Calculated properties

When the band of the C-C stretch of CH2 bonded to two C (mixed with the rock of CH2 bonded to two C; wag of CH2 bonded to two C; the highest in wavenumber of 4 such; one mode per cell) at the reacting site after the step O-H* + Ir(EtCp)(cod) → O-Ir(cod)* + EtCpH (cod = 1,5-cyclooctadiene) on (101) surface of α-cristobalite SiO2 with 4.9 Q³ silanols/nm² (1.6 nm² cell) is calculated with rev-vdW-DF2 (remark: the product may have lower forms), the average length of the stretching bonds is 1.528 angstrom.